formula	symmetry	theory	remark	result	measured
rocksalt NbC	Fm-3m, No. 225	PBEsol	-	modulus of elasticity in shear (isotropic) 217 GPa; isotropic Young's modulus 532 GPa; Poisson's ratio of a randomly oriented polycrystal 0.224; stiffness matrix element C11 718 GPa; stiffness matrix element C12 124 GPa; stiffness matrix element C13 124 GPa	shear modulus 182 GPa, Young's modulus 580 GPa, Poisson's ratio 0.21 (fcc), C11 620 GPa (rock salt, single crystal), C12 200 GPa (rock salt, single crystal)
orthorhombic CuGeO3	-	RPBE	it relaxed far from the starting structure	ion-clamped dielectric constant 4.23	electronic permittivity 3.5 (along x, axis labelled x in source)
CdCl2-type CoCl2	-	revPBE+D3	D3 may have made this false	formation energy per atom -0.7 eV atom⁻¹	formation enthalpy -325.4 kJ/mol (298 K)
rhombohedral CsGeBr3	R3m	RPBE	it relaxed far from the starting structure	mean atomic volume 50 A^3/atom	-